Calculated properties

| Formula | Symmetry | Functional | D(E) averaged from about 0.2 eV below to about 0.2 eV above EF [states/eV per atom] |
|---|---|---|---|
| Hg2Ge2Bi3As | C2 | DFT-HSE06 | 0.057 |